Simulation summary

hcp Ag, Sb on a lattice site, Sb doping level: 3.12% / HSE / density of states within about 0.4 eV of the Fermi energy: 0.251 states/eV per atom
trigonal VPt3Te8 in P-3m1, neutral Te vacancy (site 1 of 4), 36-atom host supercell / DFT-LDA / density of states within about 0.4 eV of the Fermi energy: 0.512 states/eV per atom / electron spin polarization in an energy window around EF: 37.01 % / net μ_spin per cell: 5.923 μB / largest local spin magnetic moment μ_spin: 1.880 μB
orthorhombic IrCoRhAl4 in Amm2 / HSE / density of states within about 0.4 eV of the Fermi energy: 0.296 states/eV per atom
monoclinic Ag2SnBiTe4 in P2/m, neutral Ag on the Sn site, 32-atom host supercell / SG4 / density of states within about 0.4 eV of the Fermi energy: 0.403 states/eV per atom
tetragonal BaIrRhP2 in I-4m2, neutral Ir vacancy, 25-atom host supercell / r2SCAN+SOC / density of states within about 0.4 eV of the Fermi energy: 0.515 states/eV per atom
Li2NbOsO6 in R-3, Ta substituting for Os, 1 in 4 / r²SCAN (remark: not the ground state) / density of states within about 0.4 eV of the Fermi energy: 0.093 states/eV per atom / electron spin polarization in an energy window around EF: 73.66 % / net μ_spin per cell: 8.987 μB / largest local spin magnetic moment μ_spin: 1.331 μB
Co3GaAl2 in P4/mmm, Pb substituting for Ga, 1 in 4 / TASK / density of states within about 0.4 eV of the Fermi energy: 0.433 states/eV per atom / electron spin polarization in an energy window around EF: 33.72 % / net μ_spin per cell: 3.868 μB / largest local spin magnetic moment μ_spin: 0.530 μB
orthorhombic WTiMo2S8 in Pmm2, neutral S vacancy (next to 2 Mo and 1 W), 24-atom host supercell / HSE06+D3(BJ) / density of states within about 0.4 eV of the Fermi energy: 0.201 states/eV per atom